Calculated properties

## amorphous SiO2 with 4.1 OH per nm², (2,4-dimethylpentadienyl)(ethylcyclopentadienyl)ruthenium adsorbed on a full inhibitor layer of butylphosphonic acid (bound by BuPO3H2 + OH* → PC4H10O3* + H2O; 3.4 per nm²), 1.45 nm² cell, gas at 10 Pa
transition-state theory on HSE06-D3(BJ)//r²SCAN+rVV10 results
remark: not checked against measurements; one patch of a glass that a learned potential made; the slab has a lower form; with estimated vibrations
log10(θ) at adsorption-desorption equilibrium for the intact molecule, 250 °C, reactions ignored: -8.7